| Compound | Case | Functional | Remark | C-13 A_iso for the atom with the most unpaired spin in the 0 charge state [MHz] |
|---|---|---|---|---|
| Si vacancy with added 3 H near the interface of SiO2 on the polar faces of 4H-SiC | in the 4H-SiC, 3.2 Å away from interface 1 with SiO2, Si face (0001) | HSE06 | one site in one model; this method missed its lab check | 83.1 |